Computed values

Compound, Symmetry, System, observed, Functional, Remark, Result
CrSi2, P6422, "(0001) surface, 10.6 Å film", -, SevenNet-0 (machine-learned potential), -, surface formation energy 1.52 J m⁻²
TaW, P2/m, "(010) surface, 20.4 Å film", -, PBEsol, -, calculated E_gap 0.00 eV
Ta3CrSe8, -, "As substituting for Se (site 3 of 4) in a sheet, 1 in 24", -, PBEsol, doubtful: it includes the strain energy of another functional's geometry, substitution energy E_sub 1.06 eV
HfTaN₂, Amm2, "neutral Hf-site vacancy (site 1 of 2), 36-atom cell, chemical potentials of the pure elements", -, PET-MAD-S 1.6 (machine-learned potential), -, formation energy 2.72 eV
Mg₂SiGeO₆, R3, -, -, revPBE+D3, -, atomic volume 9.5 Å³ per atom
NbWS₂Te₂, P6̄m2, "neutral S-site vacancy, 24-atom simulation cell", -, rev-vdW-DF2, doubtful, density of electronic states g(E) within roughly 0.4 eV on either side of the Fermi level 0.397 states/eV per atom
Ga₂NP (112̄0) surface, P3m1, film 7.0 angstroms in thickness, -, WC, -, ionization energy 5.35 eV
Al₂SeS (100) surface, Pmn2₁, film 9.4 angstroms in thickness, -, PET-MAD-S 1.6+D3(BJ) (machine-learned potential), -, surface formation energy 0.80 J m⁻²
CaBe₂As₂ (112̄0) surface, P3̄m1, film 5.8 angstroms in thickness, -, PBEsol, -, electron affinity 3.49 eV
tetragonal rutile SnO₂, -, -, band gap 3.5 eV (rutile), HSE06@PBE, -, calculated minimum direct band gap 2.790 eV
B₈C₄TeSe₃, -, two-dimensional crystal, -, PBEsol, doubtful: the cell and its end members may not have kept one structure, E_mix (reference: B₂CTe and B₂CSe sheets of the same type) -5.964 meV/atom
Hg₂ZnTe₃, -, "slab model of the (010) surface, t_film ≈ 13 Å, surface ∥ parent {110}_cubic, outermost Te → Se", -, LDA, -, ⟨dNN⟩ 2.567 angstrom; z_max − z_min of the atomic positions 10.79 angstrom; nearest-neighbour separation between a substitutional atom and the host film 2.389 angstrom
Li₃Mg₂ (100) surface, C2/m, film 14.4 angstroms in thickness, -, PBE, -, surface formation energy 0.78 J m⁻²
Mg₂ScGa₃O₈, Cm, "Pb incorporated on the Ga sublattice (site 3 of 3), 1-in-6 replacement", -, PBE, doubtful, net spin magnetization integrated over the cell 0.095 Bohr magnetons; largest local spin magnetic moment μ_spin 0.021 Bohr magnetons
ZrTiN (100) surface, Cmmm, film 13.9 angstroms in thickness, -, PBEsol, -, ⟨dNN⟩ 2.118 angstrom; extent of the slab's atomic coordinates along the surface normal 12.90 angstrom; min. internuclear distance 1.999 angstrom
ZrSnO₄, I4₁/a, -, -, MACE-MPA-0+D3(BJ) (machine-learned potential), -, atomic volume 11.7 Å³ per atom